DFT results

Formula & Symmetry & Case & Method & Result & expt. \\
\hline
CsCl-type RuSi & Pm-3m & - & DFT (PBEsol) & density 8.70 g/cm³; energy above competing phases -78 meV/atom; states at Fermi level 0.13 per eV per atom & density = 8.5 g/cm³ (β, B2) \\
Na5Ca7Co4N12 & C2 & - & DFT (r2SCAN) & bulk modulus 73 GPa & - \\
Hf$_3$SnO$_8$ & P2 & gap: HSE06 & the Bethe-Salpeter equation (on r2SCAN's bands, from HSE06's gap) & photon energy of the first bright exciton (counted from HSE06's gap) 5.01 eV & - \\
CaZnN & P4/nmm & - & DFT (r2SCAN) & volume 15.6 Å³/atom & - \\